Calculated properties

orthorhombic BaAg$_{2}$(011)/monoclinic Y$_{2}$SiO$_{5}$(10-1) interface | r2SCAN+rVV10 (remark: this method failed a lab check: work of separation) | work of separation (WoS): 0.80 J m⁻²